Crystal; Symmetry; Method; Result
TaAt₄; C2/m; r²SCAN+rVV10; "mean Bader basin volume (Ta) 16.7 Å³; mean Bader basin volume (At) 44.5 Å³"
La₇Sr; Fm3̄m; r2SCAN meta-GGA; "mean Bader basin volume (La) 40.9 Å³; mean Bader basin volume (Sr) 24.3 Å³"
Au₂Ni₃Nb; Cmmm; r2SCAN meta-GGA; "mean Bader basin volume (Nb) 12.4 Å³; mean Bader basin volume (Ni) 11.6 Å³; mean Bader basin volume (Au) 18.1 Å³"
AuRbTe₄; C2/c; r²SCAN+rVV10; "mean Bader basin volume (Rb) 30.0 Å³; mean Bader basin volume (Au) 29.1 Å³; mean Bader basin volume (Te) 39.8 Å³"
Pt₆MnY; P4/mmm; r2SCAN meta-GGA; "mean Bader basin volume (Y) 12.0 Å³; mean Bader basin volume (Mn) 9.8 Å³; mean Bader basin volume (Pt) 17.9 Å³"
ordered HfGa₀.₅Al₁.₅; R3̄m; r2SCAN meta-GGA; "mean Bader basin volume (Hf) 17.4 Å³; mean Bader basin volume (Ga) 22.4 Å³; mean Bader basin volume (Al) 14.7 Å³"
Al₆AuLa₂Si₄; R3̄m; r2SCAN meta-GGA; "mean Bader basin volume (La) 23.3 Å³; mean Bader basin volume (Au) 38.8 Å³; mean Bader basin volume (Al) 8.4 Å³; mean Bader basin volume (Si) 34.1 Å³"
BaSrMgAs2; Cmc21; r²SCAN+rVV10; "mean Bader basin volume (Ba) 30.7 Å³; mean Bader basin volume (Sr) 20.0 Å³; mean Bader basin volume (Mg) 7.5 Å³; mean Bader basin volume (As) 46.3 Å³"
In₄AgPt₂; R3̄m; r2SCAN meta-GGA; "mean Bader basin volume (Pt) 24.9 Å³; mean Bader basin volume (Ag) 22.6 Å³; mean Bader basin volume (In) 20.5 Å³"
InPdMg₆; P4/mmm; r2SCAN meta-GGA; "mean Bader basin volume (Mg) 8.9 Å³; mean Bader basin volume (Pd) 57.5 Å³; mean Bader basin volume (In) 49.8 Å³"
VNp₂Na₃Se₆; C2/m; r2SCAN meta-GGA; "mean Bader basin volume (Na) 9.7 Å³; mean Bader basin volume (Np) 21.1 Å³; mean Bader basin volume (V) 12.8 Å³; mean Bader basin volume (Se) 36.0 Å³"
TaFeRbSe₃; P2₁/m; r2SCAN meta-GGA; "mean Bader basin volume (Rb) 27.6 Å³; mean Bader basin volume (Fe) 12.8 Å³; mean Bader basin volume (Ta) 14.0 Å³; mean Bader basin volume (Se) 30.4 Å³"